Simulation summary

Within r2SCAN, In2AlP2As (I-4m2) (-1.6% biaxial strain in the (001) plane) is found to have a lattice parameter along the a axis of 4.047 Å, a lattice constant c of 17.77 Å, a D_calc of 4.488 g/cm3, a nearest-neighbor distance averaged over all atoms of 2.478 Å, a distance from indium to the closest atom in its first coordination shell of 2.544 Å and a first-shell In bond distance (max.) of 2.593 Å.

Within r2SCAN, Sc6Al2O (Fm-3m) is found to have a lattice parameter along the a axis of 8.828 Å, a D_calc of 3.279 g/cm3 and a nearest-neighbor distance averaged over all atoms of 2.395 Å.